DFT results

1. amorphous SiO2 with 4.1 F per nm², ligand transfer F* + B(CH3)3 → CH3* + BF(CH3)2, which hands CH3 to a top Si atom (originally bonded to 3 O and 1 F), 1.45 nm² cell: r2SCAN+rVV10 (remark: this method missed its lab check on barriers; one patch of a glass that a learned potential made; the surface is metastable, as it has a lower form) reaction barrier with respect to the adsorbed reactant 1.99 eV, energy of the transition state relative to the isolated reactants 1.52 eV, reverse barrier from the adsorbed products 2.17 eV, overall energy barrier, desorption included (largest energy rise from any state to any later state) 1.99 eV
2. bare germanium (001) wafer surface, 2×1 reconstructed, reaction GeH3C4H9(g) → GeH2C4H9* + H* (dissociative adsorption) at the two atoms of one dimer (bare Ge and bare Ge), 2.56 nm² supercell: r2SCAN+rVV10 (remark: this method missed its lab check on barriers) activation energy with respect to the adsorbed reactant 0.59 eV, apparent activation energy (TS relative to the separated reactants) -0.16 eV, backward reaction barrier 1.81 eV, ΔE‡_overall, largest rise from any state to a subsequent one 0.59 eV